With G0W0@ωB97X-D3(BJ)//ωB97X-D3(BJ), we obtain for gaseous C2F5CH2OH (name: 2,2,3,3,3-pentafluoro-1-propanol) (remark: not checked against measurements) an IE of occupied level 18, numbered from the top with degenerate levels merged of 38.8 eV and an IE of occupied level 20, numbered from the top with degenerate levels merged of 40.1 eV.